Calculated properties

* ordered In0.4Al0.6As [R3m], +1% isotropic strain within the (0001) plane: DFT (LDA) unit cell dimension a 4.136 Å, lattice parameter c 49.94 Å, theoretical density 4.615 g cm⁻³, mean distance to the closest neighbouring atom 2.485 Å, shortest Al–neighbor distance in the first coordination shell 2.429 Å, longest Al–X distance (X = first-shell neighbor) 2.502 Å